| Crystal | Symmetry | Method | Result |
|---|---|---|---|
| Au₂MgBa₈ | C2/m, monoclinic | r²SCAN | electric field gradient (EFG) V_zz at magnesium nuclei -0.90 ×10²¹ V/m²; asymmetry parameter η of the Mg EFG tensor 0.50; Mg quadrupolar coupling magnitude 4.35 MHz; highest nuclear quadrupole resonance frequency of magnesium 1.25 MHz |
| Nb₈C₂N | C2/m, monoclinic | r²SCAN | electric field gradient (EFG) V_zz at carbon nuclei 1.34 ×10²¹ V/m²; asymmetry parameter η of the C EFG tensor 0.87; electric field gradient (EFG) V_zz at nitrogen nuclei -1.64 ×10²¹ V/m²; asymmetry parameter η of the N EFG tensor 0.38; N quadrupolar coupling magnitude 0.811 MHz; highest nuclear quadrupole resonance frequency of nitrogen 0.685 MHz |
| In₈PtSc₂ | P4/mmm, tetragonal | r²SCAN | electric field gradient (EFG) V_zz at scandium nuclei -0.06 ×10²¹ V/m²; asymmetry parameter η of the Sc EFG tensor 0.00; Sc quadrupolar coupling magnitude 0.322 MHz; highest nuclear quadrupole resonance frequency of scandium 0.069 MHz |
| KRb₂BP₂ | C2/c, monoclinic | r2SCAN+rVV10 | electric field gradient (EFG) V_zz at phosphorus nuclei -2.12 ×10²¹ V/m²; asymmetry parameter η of the P EFG tensor 0.27 |
| Zn₆Au₅Cu | Immm, orthorhombic | r²SCAN | electric field gradient (EFG) V_zz at copper nuclei 0.83 ×10²¹ V/m²; asymmetry parameter η of the Cu EFG tensor 0.30; Cu quadrupolar coupling magnitude 4.43 MHz; highest nuclear quadrupole resonance frequency of copper 2.25 MHz |
| SO2 | Aea2 | r2SCAN+rVV10 | electric field gradient (EFG) V_zz at sulfur nuclei -16.7 ×10²¹ V/m²; asymmetry parameter η of the S EFG tensor 0.67; S quadrupolar coupling magnitude 28.0 MHz; highest nuclear quadrupole resonance frequency of sulfur 15.0 MHz; electric field gradient (EFG) V_zz at oxygen nuclei -11.0 ×10²¹ V/m²; asymmetry parameter η of the O EFG tensor 0.10 |
| Na2LiPdF6 | P21/c | r²SCAN | electric field gradient (EFG) V_zz at sodium nuclei -0.68 ×10²¹ V/m²; asymmetry parameter η of the Na EFG tensor 0.10; Na quadrupolar coupling magnitude 1.71 MHz; highest nuclear quadrupole resonance frequency of sodium 0.854 MHz; electric field gradient (EFG) V_zz at lithium nuclei -0.178 ×10²¹ V/m²; asymmetry parameter η of the Li EFG tensor 0.37 |
| RbK3In2Br6 | C2/m | r2SCAN+rVV10 | electric field gradient (EFG) V_zz at rubidium nuclei -0.66 ×10²¹ V/m²; asymmetry parameter η of the Rb EFG tensor 0.72; Rb quadrupolar coupling magnitude 2.12 MHz; highest nuclear quadrupole resonance frequency of rubidium 1.15 MHz; electric field gradient (EFG) V_zz at indium nuclei -0.43 ×10²¹ V/m²; asymmetry parameter η of the In EFG tensor 0.06 |
| elpasolite CuNaK₂F₆ | - | r²SCAN | electric field gradient (EFG) V_zz at potassium nuclei 0.00 ×10²¹ V/m²; electric field gradient (EFG) V_zz at sodium nuclei 0.00 ×10²¹ V/m²; electric field gradient (EFG) V_zz at copper nuclei -0.015 ×10²¹ V/m²; asymmetry parameter η of the Cu EFG tensor 0.00; Cu quadrupolar coupling magnitude 0.082 MHz; highest nuclear quadrupole resonance frequency of copper 0.041 MHz |
| NbAlSr₂O₆ | Fm3̄m, cubic | r²SCAN | electric field gradient (EFG) V_zz at strontium nuclei 0.00 ×10²¹ V/m²; electric field gradient (EFG) V_zz at aluminum nuclei 0.00 ×10²¹ V/m²; electric field gradient (EFG) V_zz at niobium nuclei 0.00 ×10²¹ V/m²; electric field gradient (EFG) V_zz at oxygen nuclei 1.79 ×10²¹ V/m²; asymmetry parameter η of the O EFG tensor 0.00; O quadrupolar coupling magnitude 1.11 MHz |
| RaSbO₂Cl | Cmcm, orthorhombic | r²SCAN | electric field gradient (EFG) V_zz at oxygen nuclei 7.02 ×10²¹ V/m²; asymmetry parameter η of the O EFG tensor 0.66; O quadrupolar coupling magnitude 4.34 MHz; highest nuclear quadrupole resonance frequency of oxygen 1.22 MHz; electric field gradient (EFG) V_zz at chlorine nuclei -0.63 ×10²¹ V/m²; asymmetry parameter η of the Cl EFG tensor 0.37 |
| MoMg₂SrN₄ | Pmn2₁, orthorhombic | r²SCAN | electric field gradient (EFG) V_zz at strontium nuclei 5.37 ×10²¹ V/m²; asymmetry parameter η of the Sr EFG tensor 0.87; Sr quadrupolar coupling magnitude 39.6 MHz; highest nuclear quadrupole resonance frequency of strontium 6.18 MHz; electric field gradient (EFG) V_zz at magnesium nuclei 0.95 ×10²¹ V/m²; asymmetry parameter η of the Mg EFG tensor 0.10 |